DFT results

We ran PBEsol on CoTa$_{2}$ (I4/mcm, No. 140) ([001] axis strained uniaxially by -0.8%) and found that its strain-induced change in total energy is 0.972 meV/atom and its applied uniaxial stress (σ > 0 for tension) is -2.453 GPa.
We ran PET-MAD-S 1.6+D3(BJ) (machine-learned potential) on O$_{2}$Te (C2/c, No. 15) (sheared by +3% between the [100] and [010] axes) and found that its strain-induced change in total energy is 0.659 meV/atom and its τ$_{shear}$ is 0.475 GPa.
When CdTe$_{2}$Zn (P$\bar{4}$m2, No. 115) (uniaxial ε_[110] = +3%, ε$_{⊥}$ = 0) is calculated with PET-OMAD-S (machine-learned potential), the strain-induced change in total energy is 4.918 meV/atom and the applied uniaxial stress (σ > 0 for tension) is 1.696 GPa.
We ran SevenNet-0+D3(BJ) (machine-learned potential) on Bi$_{8}$Te$_{3}$ (R$\bar{3}$m, No. 166) ([0001] axis strained uniaxially by -3%) and found that its strain-induced change in total energy is 1.726 meV/atom and its applied uniaxial stress (σ > 0 for tension) is -0.572 GPa.
We ran r2SCAN on tetrabasic lead sulfate (O$_{8}$Pb$_{5}$S) (under biaxial strain of -1% in the (001) plane) and found that its strain-induced change in total energy is 0.649 meV/atom and its average of the two in-plane principal stresses (tension taken as positive) is -0.696 GPa.
When Pb4Cd2TeSSe4 (C2) (+1.6% biaxial strain in the (100) plane) is calculated with PBEsol, the strain-induced change in total energy is 2.789 meV/atom and the average of the two in-plane principal stresses (tension taken as positive) is 1.077 GPa.
When Sc$_{4}$Se$_{3}$Sn (Cmmm, No. 65) (under biaxial strain of -0.75% in the (010) plane) is calculated with CHGNet 0.3.0 (machine-learned potential), the strain-induced change in total energy is 0.964 meV/atom and the average of the two in-plane principal stresses (tension taken as positive) is -0.969 GPa.
We ran PET-MAD-S 1.6 (machine-learned potential) on AlInN$_{5}$Sc$_{3}$ (R3m, No. 160) (under biaxial strain of +0.75% in the (10$\bar{1}$0) plane) and found that its strain-induced change in total energy is 1.716 meV/atom and its average of the two in-plane principal stresses (tension taken as positive) is 3.274 GPa.
We ran PBEsol on As$_{5}$BGa$_{2}$In$_{2}$ (Cm, No. 8) ([100] axis strained uniaxially by +2%) and found that its strain-induced change in total energy is 3.289 meV/atom and its applied uniaxial stress (σ > 0 for tension) is 2.337 GPa.
We ran PET-MAD-S 1.6 (machine-learned potential) on BaO$_{6}$SrTi$_{2}$ (P4mm, No. 99) (under biaxial strain of -0.8% in the (001) plane) and found that its strain-induced change in total energy is 1.564 meV/atom and its average of the two in-plane principal stresses (tension taken as positive) is -2.527 GPa.
When Sr$_{3}$Zn (P4/mmm, No. 123) (under biaxial strain of +1% in the (001) plane) is calculated with PET-MAD-S 1.6 (machine-learned potential), the strain-induced change in total energy is 0.868 meV/atom and the average of the two in-plane principal stresses (tension taken as positive) is 0.329 GPa.
We ran r2SCAN on cubic KO$_{3}$Ta (sheared by +1.5% between the [110] and [001] axes) and found that its strain-induced change in total energy is 0.957 meV/atom and its τ$_{shear}$ is 1.609 GPa.
We ran SevenNet-0 (machine-learned potential) on Sr5CaCd4 (P4/mmm) (-2% biaxial strain in the (001) plane) and found that its strain-induced change in total energy is 1.869 meV/atom and its average of the two in-plane principal stresses (tension taken as positive) is -0.477 GPa.
When Ga4SbAs3 (Cm) (-1.5% uniaxial strain along [001]) is calculated with LDA, the strain-induced change in total energy is 1.686 meV/atom and the applied uniaxial stress (σ > 0 for tension) is -1.507 GPa.
When InO$_{3}$Sn (P$\bar{3}$1m, No. 162) (-2.4% equibiaxial strain in (0001), other strain components zero) is calculated with PBEsol+D3, the strain-induced change in total energy is 13.95 meV/atom and the average of the two in-plane principal stresses (tension taken as positive) is -5.738 GPa.
When BiC$_{2}$ZnZr$_{4}$ (P$\bar{6}$m2, No. 187) (under biaxial strain of +1% in the (10$\bar{1}$0) plane) is calculated with MACE-MPA-0 (machine-learned potential), the strain-induced change in total energy is 2.053 meV/atom and the average of the two in-plane principal stresses (tension taken as positive) is 1.822 GPa.